Simulation summary

formula  symmetry  case  functional  remark  result
ZnFeIrO6  #163  -  r2SCAN+U  -  avg. on-site spring constant k of Zn 95 N/m; avg. on-site spring constant k of Fe 295 N/m; avg. on-site spring constant k of Ir 687 N/m; avg. on-site spring constant k of O 205 N/m
RuGa3  #136  electron transport  r2SCAN + spin-orbit coupling  The undoped crystal's own electrons and holes change the coefficient by 10 μV/K or more up to 10¹⁸ per cm³ at 600 K and up to 10²⁰ at 900 K, and the second set's often at heavier doping and lower temperature too. Those values, of which some even have their sign reversed, hang on the gap, and on giving electrons and holes the same relaxation time. HSE06 gives these bands a gap of 0.80 eV  thermoelectric power (TEP) at 600 K with doping of 1e+18 per cubic centimetre -238 μV/K; thermoelectric power (TEP) at 600 K with doping of 1e+19 per cubic centimetre -477 μV/K; thermoelectric power (TEP) at 600 K with doping of 1e+20 per cubic centimetre -297 μV/K; thermoelectric power (TEP) at 600 K with doping of 1e+21 per cubic centimetre -149 μV/K